DFT results

Formula, Space group, Case, expt., Theory, K_0 [GPa]
SnZnCu2O4, P-1, P-1 configuration, -, SevenNet-0 (machine-learned potential), 120
Pt2HfSe3Te3, P3m1, -, -, rVV10, 44
Ga5SeS4, Immm, -, -, r2SCAN, 72
Sn3Ca, Pm-3m, -, -, PBEsol, 51
zircon-type BVO, -, -, BiVO4 (C2/c): bulk modulus = 150 GPa, PBEsol, 122
InNb3C, Cmcm, -, -, PET-OMat-S (machine-learned potential), 154
MoWNbS6, P3m1, -, -, HSE06+D3(BJ), 74
BiSrCs, P4/nmm, -, -, LDA, 17